1. a-SiO2 in the dried state (surface concentration of free OH: 1.4/nm²) with Si sites that are strained and exposed, reaction [C2H6N]* + MoO2Cl2 → Cl* + [C2H6N]MoO2Cl at a full inhibitor layer of (dimethylamino)trimethylsilane (bound by SiMe3(NMe2) → SiC3H9* + C2H6N*; 0.7 per nm²), 1.45 nm² periodic slab model: HSE06-D3(BJ)//r2SCAN+rVV10 (remark: not checked against measurements; one patch of a glass that a learned potential made; the slab has a lower form) ETS − E(separated reactants) 1.08 eV, activation barrier from the adsorbed state 2.10 eV, reaction energy to the adsorbed products, relative to the separated reactants -0.87 eV, overall energy change of reaction from isolated reactants to isolated products 0.04 eV